With r2SCAN meta-GGA, we obtain for Sc3Pt2In3 (P-62m) a modulus of rigidity of 47 GPa and a Young's modulus of 121 GPa.
With r2SCAN+U, we obtain for Ba7CaNb4V4O24 (#8) a modulus of rigidity of 100 GPa and a Young's modulus of 249 GPa.
Calculations on a (001) slab of Ta4Mo3Fe (#47) with r2SCAN meta-GGA (remark: on the TaFe side of (001), O nearest to Ta, H to Fe) yield a r²SCAN barrier height ΔE‡ for dissociating adsorbed H2O of 0.37 eV and a DFT-r2SCAN transition-state energy for bond cleavage in H2O of -0.42 eV.
Calculations on a (11-20) slab of magnesium orthotellurate (Mg3TeO6) (#148) with HSE06, as a correction to r2SCAN+rVV10 (remark: about 0.6 eV more on a face of like energy) yield a HSE06 ionization potential of the most stable surface of 6.82 eV and an electron affinity (EA) from the HSE06 hybrid functional of 1.38 eV.
Calculations on 1T''-niobium ditelluride with vdW-DF-cx yield a magnetic moment per atom of 0.00 μB per atom.
Calculations on CoNi47Ge16 (#139) with r2SCAN meta-GGA yield a largest site-resolved magnetic moment of 1.39 μ_B, a net magnetization of 0.00 T, an absolute value of the spin polarization at EF of 0.00 % and a ferromagnetic stabilization energy relative to the lowest competing magnetic order of -6 meV per magnetic atom.
With band alignment (HSE06, as a correction to r2SCAN+rVV10), we obtain for a (11-1) slab of Mg2Cd2Te3Se (#5) a HSE06 minimum band offset relative to rutile TiO2 of -2.18 eV, an energy barrier for hole transfer from rutile-phase TiO2 calculated with HSE06 of -2.18 eV and a HSE06 conduction band offset at the most stable surface relative to rutile TiO2 of 1.12 eV.
With r2SCAN meta-GGA, we obtain for BaGeTeO6 (#149) a bulk modulus B0 of 106 GPa.
Calculations on Ba7RhTi20O36 (#1) with r2SCAN+U yield a volume of 12.4 Å³ per atom.
With r2SCAN+rVV10, we obtain for BaCaCu (#63) a minimum swap energy ΔE_swap over pairs of unlike atoms of 0.36 eV.
With RPA, on RPBE's structures, we obtain for the (112) surface of PrAu2Si2 (I4/mmm) a RPA adsorption energy of CO of -0.45 eV.
With r2SCAN meta-GGA, we obtain for Sr3Ag4Ga4 (#71) a largest site-resolved magnetic moment of 0.06 μ_B, a net magnetization of 0.00 T, an absolute value of the spin polarization at EF of 0.00 % and a ferromagnetic stabilization energy relative to the lowest competing magnetic order of -6 meV per magnetic atom.